| crystal | space group | case | functional | electron affinity (EA) [eV] |
|---|---|---|---|---|
| CaFAt | No. 129 | isolated sheet, 1L | r2SCAN+D4 | 2.0 |
| KAuTe2 (100) surface | No. 127 | thickness t = 4.0 Å | revTPSS | 3.9 |